Simulation summary

| Compound | Theory | d(Rh–C) at the transition state for the bond being cleaved [Å] | Absolute value of the transition-state imaginary frequency, frozen slab [cm⁻¹] | net Bader charge on the adsorbate in the activated complex [e] | ZPE(TS) − ZPE(reactant state) [eV] |
|---|---|---|---|---|---|
| elementary step Rh(cyclo[C(CHCH3)CHCHCHCH])(ads) → Rh(ads) + cyclo[C(CHCH3)CHCHCHCH](ads) on the Rh(111) surface | rev-vdW-DF2 | 2.57 | 32 | -0.22 | -0.02 |